Crystal, Space group, Case, measured, Functional, Remark, Result
CoCuSn, P63/mmc, "(11-20) surface, 6.4 Å film", -, DFT-PBE, -, E_vac − EF 4.43 eV
Os3RuP8, "C2/m, no. 12", -, -, DFT-PBEsol, -, hole effective mass mh* harmonically averaged over directions 0.409 m0; shear modulus (VRH average) 160.0 GPa; E_VRH 387.2 GPa; max. Γ phonon freq. (computed cell) 531.3 cm^-1; excess enthalpy over a mechanical mixture of Pnnm RuP2 and Pnnm OsP2 -0.963 meV atom⁻¹; ν_VRH 0.210
IrPtO4, "P-42_1m, no. 113", -, -, DFT (LDA), doubtful: it includes the strain energy of another functional's geometry, ΔEf -1.03 eV per atom
rock-salt BaTe, Fm-3m, "(110) surface, 7.5 Å film", "BaTe (cubic, Fm-3m): ionisation energy = 4.8 eV (298 K, photoelectric threshold)", DFT-PBEsol, -, IP 3.64 eV
AlPb2TaO6, "Pmm2, no. 25", "F substitutional on O (site 4 of 5), 8.33% F doping", -, DFT-PBE, -, computed largest spacing between adjacent energy levels near the Fermi level 1.891 eV; computed gap between the highest occupied and lowest unoccupied levels 0.000 eV
Sn2Ge2HfSi3O16, Pmm2, -, -, SevenNet-l3i5 (machine-learned potential), -, ΔEf -2.10 eV per atom
ordered InP0.25As0.5Sb0.25, "Amm2, no. 38", "Sn substitutional on As, 25% Sn doping", -, DFT-PBE, -, computed gap between the highest occupied and lowest unoccupied levels 0.000 eV
ThCr2Si2-type BaRh2As2, I4/mmm, "(101) surface, 11.5 Å film", -, DFT-PBEsol, -, DOS within ~0.2 eV of EF 0.515 states/eV per atom